Calculated properties

At the DFT-r2SCAN level, orthorhombic SrSc$_{2}$O$_{4}$ (strontium scandate) (space group Cmcm, no. 63) shows a magnetic moment of 0.0 μ_B/atom. At the DFT-r2SCAN level, orthorhombic BaB$_{4}$O$_{7}$ (barium tetraborate) (space group Pmn2$_{1}$, no. 31) shows a bulk modulus B$_{0}$ of 169 GPa. According to the study of a defect in HSE06 (with r²SCAN's lattice and size correction), N on the O site (NO) in monoclinic MgC$_{2}$O$_{4}$ (anhydrous magnesium oxalate) (space group P2$_{1}$/c, no. 14) has a HSE06 donor charge transition level below the conduction band minimum of 2.80 eV, a HSE06 acceptor ionisation energy of the defect, measured from the top of the valence band of 2.56 eV and a deepest defect level from the nearest band edge (HSE06) of 2.56 eV. At the DFT-r2SCAN level, trigonal BaCdO$_{2}$ (barium cadmium oxide) (space group P3$_{2}$21, no. 154) shows a magnetic moment of 0.0 μ_B/atom.